Computed values

Within optB88-vdW//rev-vdW-DF2, CH2 on Ir(111) + 2.5 Me-amd/nm² precoverage (1.61 nm² cell, Me-amd: N,N'-dimethylacetamidinate) (remark: the same calculation in rev-vdW-DF2 missed its lab check on clean surfaces) is found to have a formation energy (against CH4(g) and H2(g)) of 0.80 eV.
A Zn atom (bonded to 4 O; 3.19 Å from the defect) at interstitial H (charge -1; as H on metal; nearest metals Zn at 1.6 Å, Zn at 1.6 Å, Zn at 2.8 Å, Zn at 2.9 Å and Zn at 3.2 Å) in amorphous Ga-Zn oxide (Ga:Zn = 1:5) was studied in LAK on r2SCAN geometries (remark: such values missed their lab check; a learned potential made the glass; usually not the lowest form at this charge; includes a lasting rearrangement of the glass), where its quadrupole coupling C_Q of ⁶⁷Zn equals -15.1 MHz.
A Ge substitutional on C (Ge_C) in titanium carbosilicide in P6_3/mmc was studied in r²SCAN, where its Bader charge of Ge equals -1.22 e, its magnetic moment of Ge equals 0 μB, its relaxation volume equals 14.6 Å³ and its shortest Ge-Ti distance equals 2.31 Å.
The reaction Sc* + 3 F* + 2 CH3CN(g) → Sc vacancy + ScF3(CH3CN)2(g) at a top Sc atom (originally bonded to 5 F) on five-coordinate site of ScF3(100) (1.62 nm^2 surface supercell) was studied in r2SCAN+rVV10 (remark: not checked against measurements; includes a rearrangement of the surface; the vacancy's form may be peculiar to r2SCAN+rVV10), where its overall reaction energy per atom removed equals 3.44 eV.
Within LAK on r2SCAN geometries, a Ga atom (bonded to 5 O; 3.91 Å from the defect) at an O vacancy with one H 3.9 Å away (charge +1; as H on metal; the missing O was bonded to 3 Ga; the metals nearest to the vacant site are Ga at 1.8 Å, Ga at 2.1 Å, Ga at 2.4 Å, Ga at 2.9 Å and Ga at 3.2 Å) in amorphous Ga-Zn oxide (Ga:Zn = 5:1) (remark: such values missed their lab check; a learned potential made the glass; the sign means little, as η is near 1) is found to have a quadrupole coupling C_Q of ⁷¹Ga of -19.8 MHz.
Within PBEsol ΔSCF on r2SCAN+rVV10 geometries, an Al atom (bonded to 3 C, and to O of the surface) of intact adsorbed AlEt3 on amorphous HfO2 with a surface fluorine density of 6.7 nm⁻² (adsorbed at an areal density of 0.84/nm²) (remark: not checked against measurements; one small patch, and a learned potential made the glass; the surface is metastable, as it has a lower form) is found to have a core-level Al 2p3/2 binding-energy shift (relative to Al bonded to 3 C in gaseous AlEt3) of -0.88 eV.
Zn-doped polar orthorhombic ZrO2 (Pca2₁) with Zn on 3.12% of cation sites and charge-compensating vacancies on 1.56% of O sites ((001) film, +2% biaxial strain, one Zr31ZnO63 SQS) was studied in r2SCAN+rVV10, where its effective coordination number of Zn equals 5.0, its mean bond length of Zn equals 2.083 Å, its effective coordination number of Zr equals 6.5, its mean bond length of Zr equals 2.151 Å, its effective coordination number of O equals 3.3 and its mean bond length of O equals 2.150 Å.
Within transition-state theory on rev-vdW-DF2//r2SCAN+rVV10, the etch step (*O)2SiF2 + HF(g) + H2O(g) → (*O)SiF3 + *OH + H2O(g) (HF breaking the Si-O back bond, with H2O as the proton's relay) on F-terminated α-quartz SiO2(0001) (9.7 F/nm²) (supercell cross-section 1.44 nm²) (remark: r2SCAN+rVV10 missed its lab check on barriers; a barrierless path may exist; the products lie above the transition state; the saddle may be that of another motion) is found to have a log10 of the rate constant of crossing the barrier in s⁻¹ (from the adsorbed state, 25 °C) of -2.1, a log10 of the rate constant of crossing the barrier in s⁻¹ (from the adsorbed state, 250 °C) of 3.2 and a log10 of the rate constant of crossing the barrier in s⁻¹ (from the adsorbed state, 600 °C) of 5.9.
Within LDA on r2SCAN+rVV10 geometries, an isolated slab with 6 metal-atom layers built from bulk ferroelectric Pca21 ZrO2 in the (111) orientation (P along c, +P face capped with 1 OH⁻ and −P face with 1 H⁺, 2 Al substituting Zr plus 1 O vacancy per 46 Å² cell, dopants in the top cation layer of the −P face) (remark: not checked against measurements; includes a lasting rearrangement of the host; sensitive to the arrangement of H) is found to have a change on doping in the vacuum-level step (polarization's positive face minus polarization's negative face) of -0.87 eV.
Li on a lattice site (Li_Nb) in columbium in Im-3m was studied in r²SCAN (remark: not checked against measurements), where its solution energy (against bulk Li) equals 1.41 eV.
Within r2SCAN+rVV10, a gain peak (mostly the antisymmetric N-C stretch of CH3 bonded to N; the higher in wavenumber of 2 such) in the infrared difference spectrum (after less before, reacting groups only, field normal to the surface, 20 cm-1 line width) of the step HfCp(NMe2)3 → Hf(C5H5)(NMe2)2* + NMe2* on pristine Si(100) in the p(2×2) asymmetric-dimer structure (supercell cross-section 1.2 nm²) (remark: the product may have lower forms) is found to have a harmonic wavenumber of 1180 cm-1.
Within ωB97M-V/SMD//B3LYP-D4, the aqueous SiF3-Ge(GeH3)3 + HF reaction (Si–Ge cleavage, SiGe cluster model) (associative pathway, 3 additional explicit waters, etchant concentration 1 mol/L) (remark: this method missed its lab check; in ωB97M-V/SMD it lies below a neighboring minimum, so is no barrier from that side) is found to have a Gibbs energy of the first transition state relative to the separated reactants (Si-F forms and H transfer, 25 °C) of 30.8 kJ/mol.
gaseous Sc(N(CH3)2)Cp2 was studied in ωB97X-D3(BJ), where its dipole moment equals 0.50 D.
Within r2SCAN+rVV10, monoclinic (P21/c) Hf0.75Zr0.25O2 with Ca on 3.12% of the cation sites and compensating vacancies on 1.56% of the O sites (stress-free, one quasi-random Hf23Zr8CaO63 cell) is found to have an effective coordination number of Ca of 5.9, a mean bond length of Ca of 2.268 Å, an effective coordination number of Hf of 6.7, a mean bond length of Hf of 2.125 Å, an effective coordination number of Zr of 6.6 and a mean bond length of Zr of 2.134 Å.
Within r2SCAN+rVV10, the band of the symmetric C-H stretch of CH2 bonded to C and Zn (one mode per cell) at the reacting site after the step O-H* + ZnEt2 → O-ZnEt* + C2H6 on amorphous InGaZnO4 surface carrying 6.9 × 10¹⁴ OH/cm² (supercell cross-section 1.2 nm²) (remark: not checked against measurements; one small patch, and a learned potential made the glass; noisy force constants; the product may have lower forms) is found to have an infrared intensity (per cell, field normal to the surface) of 11 km/mol.
Within HSE06+D3(BJ), an O vacancy near the a-HfO2/monolayer-WS2 interface (3.2 Å into the amorphous HfO2 from interface 1, total charge 0, reaction: among the atoms of the O vacancy + H2, a step that breaks Hf-H and forms Hf-H) (remark: one path at one site in one model; not checked against measurements) is found to have an energy of the final state relative to the neutral site alone and H2 in the gas of -1.84 eV.
Within optB88-vdW on rev-vdW-DF2 geometries, an ordered monolayer of the aminosilane C12H29NSi (O-H* + R-SiMe2(NMe2) → O-SiMe2R* + HNMe2, R = octyl) on hydroxylated rutile SnO2(110), with 4.7 terminal OH and 4.7 bridging OH per nm² (coverage 2.33 molecules nm⁻², 1 per surface cell) (remark: not checked against measurements; sensitive to the slab's thickness) is found to have a reaction energy per molecule (from the uncoated surface and the gas, negative if favourable) of -1.51 eV.
Within RPBE//rev-vdW-DF2, the reaction Ru(cymene)(tmm)* → Ru(cyclo[C(C(CH3)2)CHCHC(CH3)CHCH])(tmm)* + H* on Ru(0001) precovered with 5.0 O per nm² (1.59 nm² cell, cymene: p-cymene, tmm: trimethylenemethane) is found to have an energy of the transition state less that on the clean surface, both relative to the gas of 0.74 eV.
Within r²SCAN, an O atom (bonded to 1 Ga and 2 Zn at 1.81 to 1.90 Å) (the higher in coupling of 2 such) in amorphous gallium zinc oxide with an atomic Ga:Zn ratio of 1:2 (no defects, quench #7) (remark: such values missed their lab check; a learned potential made the glass) is found to have a quadrupole coupling C_Q of ¹⁷O of 5.12 MHz and a field-gradient asymmetry η of 0.29.
a shorted capacitor of wurtzite Ga0.67Sc0.33N (0001) between Si-ended NiSi2(111) electrodes (8 cation planes thick, ordered alloy with zigzag chains of the rarer cation, fluorite-type NiSi2 strained to fit the film, abrupt single-domain model, at the interface that the polarization points toward) was studied in r2SCAN+rVV10 (remark: not checked against measurements), where its areal density of contacts from the film's Ga to the electrode's Si equals 7.0 per nm², its shortest length of contacts from the film's Ga to the electrode's Si equals 2.52 Å, its mean length of contacts from the film's Ga to the electrode's Si equals 2.55 Å, its areal density of contacts from the film's Sc to the electrode's Si equals 8.2 per nm², its shortest length of contacts from the film's Sc to the electrode's Si equals 2.76 Å and its mean length of contacts from the film's Sc to the electrode's Si equals 3.08 Å.
Within HSE06, an Os substitutional on Ti (Os_Ti) in tetragonal strontium titanium trioxide in I4/mcm (charge +3, spin 1/2, about C1 symmetry, nucleus: O with 2 Ti at 1.89 to 2.02 Å and 4 Sr at 2.74 to 2.78 Å, 4.35 Å from the atom with the most spin) (remark: some of the distortion may be the host's own) is found to have an isotropic ¹⁷O hyperfine coupling a of -1.18 MHz, an axial ¹⁷O hyperfine coupling b (A∥ = a + 2b) of -1.23 MHz, a quadrupole coupling eQVzz/h of ¹⁷O of -0.98 MHz, a field-gradient asymmetry η of 0.31, a net spin on the atom (in its Voronoi cell) of 0.007 electrons and a net p spin on the atom (in its PAW sphere) of 0.006 electrons.
The etch step Cl(g) → Cl (on its neighbour Si), with none of the surface's bonds parted (the first reaction of Cl• near the Si-Si back bond of (*Ge)(*GeCl)(*Si)SiCl) on Si0.5Ge0.5(100)-(2×1) slab with every dimer atom bonded to a single Cl (1.22 nm^2 surface supercell) was studied in rev-vdW-DF2//r2SCAN+rVV10 (remark: not checked against measurements; one random arrangement of the alloy; without the halogen atom's spin-orbit coupling), where its adsorption energy before reaction (negative if bound) equals -0.43 eV.
Within optB86b-vdW on r2SCAN geometries, Mg migration by the interstitial mechanism in Nb4N3 in I4/mmm (remark: not checked against measurements) is found to have a migration barrier (within the (001) plane) of 2.50 eV, a migration barrier (in all three dimensions) of 3.24 eV and a solution energy at the highest saddle (against bulk Mg) of 9.08 eV.
the surface step AlH(N(CH3)2)2* → AlH(N(CH3)2)* + N(CH3)2* on the Al/Ru-terminated RuAl(110) surface was studied in r2SCAN+rVV10//rev-vdW-DF2 (remark: the same calculation in rev-vdW-DF2 missed its lab check; the slab's lower magnetic state isn't used), where its activation barrier from the adsorbed reactant equals 0.61 eV and its energy of the transition state relative to the gas-phase reactant equals -3.31 eV.
Within r2SCAN-D4/SMD//B3LYP-D4, the Si(NH2)2(OH)-NH2 + H3O⁺ acid hydrolysis reaction in water (Si–N cleavage, silicon nitride cluster model) (associative pathway, 3 additional explicit waters, etchant concentration 1 mol/L) (remark: this method missed its lab check) is found to have a Gibbs energy of the second intermediate relative to the separated reactants (adduct, 25 °C) of -16.2 kJ/mol, a Gibbs energy of the third intermediate relative to the separated reactants (adduct, 25 °C) of -90.3 kJ/mol and a Gibbs energy of the fourth transition state relative to the separated reactants (Si-N breaks, 25 °C) of -56.1 kJ/mol.
Within ωB97M-V//ωB97X-D3(BJ), the gas-phase dissociative electron attachment e⁻ + Zr(GeH3)(NMe2)3 → Zr(GeH3)(NMe2)2 + NMe2⁻ (remark: not checked against measurements) is found to have a thermochemical threshold energy at 0 K of 3.57 eV.
Within r2SCAN on HSE06 geometries, a Sc–Al defect pair (Sc_Hf–Al_Zr) in ordered Hf0.5Zr0.5O2 in Pc (polar orthorhombic phase, Hf and Zr in alternate (001) planes, charge -1, spin 1/2, about C1 symmetry, nucleus: Sc with 7 O at 2.04 to 2.41 Å, part of the defect, 2.41 Å from the atom with the most spin) (remark: this charge is never the stable one) is found to have a net spin on the atom (in its Voronoi cell) of -0.006 electrons.
A Nb substitutional on Zn (Nb_Zn) in ordered Mg0.5Zn0.5Se in P-4m2 (atomically ordered alloy) was studied in G0W0@r2SCAN + r2SCAN+rVV10 relaxation energies (remark: less sure for a partly filled d or f shell; a charge may not be stable; an unsure finite-size correction; the host's gap may be too narrow; not converged with the cell's size; not checked against measurements), where its transition level above valence band (+3/+2) equals 0.54 eV.
the reactant complex of the gas-phase protolysis SnCl2 + CH3CH(CH3)OH → Sn(CH3CH(CH3)O)Cl + HCl (singlet) was studied in ωB97X-D3(BJ), where its Sn-Cl distance (bond that the reaction breaks) equals 2.41 Å, its Sn-Cl Mayer bond order (bond that the reaction breaks) equals 0.85, its H-O distance (bond that the reaction breaks) equals 0.97 Å, its H-O Mayer bond order (bond that the reaction breaks) equals 0.92, its Sn-O distance (bond that the reaction forms) equals 2.33 Å and its Sn-O Mayer bond order (bond that the reaction forms) equals 0.30.
Within r2SCAN+rVV10//rev-vdW-DF2, the reaction SiH3CH3* → CH3* + SiH3* on Ni/Si-terminated NiSi(111) precovered with 1.9 (EtCp) per nm² (cell cross-section 1.54 nm^2) (remark: the same calculation in rev-vdW-DF2 missed its lab check on clean surfaces' barriers; the clean surface was searched harder than the layer; only an estimate, as no saddle converged; it binds differently on the clean surface; the clean surface's cell may differ in width) is found to have an energy of the transition state less that on the clean surface, both relative to the gas of -0.46 eV.
A vacancy–Ti defect pair (V_O–Ti_Hf) in hafnon (hafnium(IV) silicate) (ground-state structure at each charge state q) was studied in HSE06 (remark: it may have changed its form; not checked against measurements), where its change in formation energy at +2% biaxial strain in the (001) plane (charge 0) equals 116 meV.
the reaction Al(C2H5)3* → Al(C2H5)2* + C2H5* on Al/Rh-terminated RhAl(110) precovered with 3.0 PF3 per nm² (cell cross-section 1.01 nm^2) was studied in RPBE//rev-vdW-DF2 (remark: the layer rearranges into a higher form than its reference, and a lower one may exist), where its energy of the transition state relative to the gas-phase reactant equals 1.62 eV and its energy of the transition state less that on the clean surface, both relative to the gas equals 1.42 eV.